First-principles data

r2SCAN predicts that ScPd4Ga3 in R-3m has a Sc 3d PDOS per atom integrated over occupied states of 1.7, a Sc 3d-band center vs. EF (occupied states) of -2.96 eV, a Pd 4d PDOS per atom integrated over occupied states of 9.3, a Pd 4d-band center vs. EF (occupied states) of -3.76 eV, a Ga 4s PDOS per atom integrated over occupied states of 1.1 and a Ga 4s-band center vs. EF (occupied states) of -7.41 eV.
r2SCAN predicts that VZn3 in P4/mmm has a spectral reflectance R(λ) at 450 nm of 45 %, a spectral reflectance R(λ) at 550 nm of 54 %, a spectral reflectance R(λ) at 633 nm of 53 % and a spectral reflectance R(λ) at 650 nm of 53 %.
r2SCAN shifted to the HSE06 gap predicts that KNiNpS3 in Cmcm has a static refractive index n(0) of 2.57, an electronic contribution to the dielectric constant of 6.60, a real part of the complex refractive index at 589 nm of 3.28, a double refraction at long wavelengths of 0.585, a birefringence at a wavelength of 589 nm of 1.686 and a direct-transition absorption onset at α = 1 × 10⁴ cm⁻¹ of 1.96 eV.
r2SCAN+rVV10 gives Tl3U3ZrS8 in R-3m a heat of formation of -1.42 eV per atom.
r2SCAN predicts that strontium borohydride in Pbcn has a mean atoms-in-molecules (AIM) basin volume for Sr of 18.4 Å3, a mean atoms-in-molecules (AIM) basin volume for B of 3.8 Å3 and a mean atoms-in-molecules (AIM) basin volume for H of 10.5 Å3.
r2SCAN predicts that Nb2VPd in P4/mmm has a lightness in the CIE L*a*b* color space of 85, a CIE 1976 a* coordinate of -3, a CIELAB b* (+ yellow, − blue) of 7 and a chroma in the CIE L*a*b* colour space of 8.
r2SCAN+rVV10 predicts that TlLa2CuS4 in Cmcm has an average net Bader charge per Tl atom of 0.66 e, an average net Bader charge per La atom of 1.88 e, an average net Bader charge per Cu atom of 0.45 e and an average net Bader charge per S atom of -1.22 e.
r2SCAN predicts that Co2Ir3 in R-3m has an imaginary part of the interband dielectric function at 3 eV of 17 and an imaginary part of the interband dielectric function at 5 eV of 6.4.